First-principles data

## rock-salt Al0.83Sc0.17N doped with 16.7 at.% Gd (cation basis), cell and ions relaxed to zero stress, single Al32Sc8Gd8N48 SQS cell
r²SCAN results
remark: not checked against measurements
a-axis length: 4.346 Å

## perovskite modification of CdSnO3, Pnma (No. 62), unstressed, pseudo-cubic axes ordered a ≤ b ≤ c
GGA-PBEsol results
unit-cell dimension a: 3.914 Å
lattice parameter b: 3.914 Å
cell length c: 3.957 Å
cell volume per formula unit: 60.60 Å3